r²SCAN predicts that Nd2O2Te (space group I4/mmm) has a ρ$_{calc}$ of 6.98 g/cm³ and an energy above the convex hull of competing phases of -186 meV per atom.

r²SCAN gives ScHf10N12 (space group C2/m) a ρ$_{calc}$ of 12.09 g/cm³, an energy above the convex hull of competing phases of -2 meV per atom, a cohesive energy of 7.39 eV/atom and a total DOS at the Fermi energy of 0.23 per eV per atom.

r²SCAN predicts that LaIrGe$_{3}$ (space group I4mm, tetragonal) has a ρ$_{calc}$ of 9.12 g/cm³, an energy above the convex hull of competing phases of -57 meV per atom, a cohesive energy of 5.31 eV/atom and a total DOS at the Fermi energy of 0.28 per eV per atom.

r2SCAN+U predicts that BaMn2O3 (space group Immm) has a ρ$_{calc}$ of 5.75 g/cm³ and an energy above the convex hull of competing phases of -16 meV per atom.

Experiment gives In (I4/mmm) a density of 7.3 g/cm³ (face-centred tetragonal, 293.2 K) and a cohesive energy of 58 kcal/mol, or 2.52 eV per atom (298 K). PBE predicts that indium (space group I4/mmm, tetragonal) has a ρ$_{calc}$ of 6.93 g/cm³, a cohesive energy of 2.31 eV/atom and a total DOS at the Fermi energy of 0.45 per eV per atom.

r²SCAN gives Cs$_{2}$CaF$_{4}$ (space group I4/mmm, tetragonal) a ρ$_{calc}$ of 4.23 g/cm³, an energy above the convex hull of competing phases of -2 meV per atom and a cohesive energy of 4.49 eV/atom.

r2SCAN+rVV10 gives ZnAl$_{2}$Se$_{2}$S$_{2}$ (space group P-4m2, tetragonal) a ρ$_{calc}$ of 3.54 g/cm³ and a cohesive energy of 3.90 eV/atom.

PBE predicts that BaCu (space group P6$_{3}$/mmc, hexagonal) has a ρ$_{calc}$ of 4.63 g/cm³, a cohesive energy of 2.79 eV/atom and a total DOS at the Fermi energy of 0.53 per eV per atom.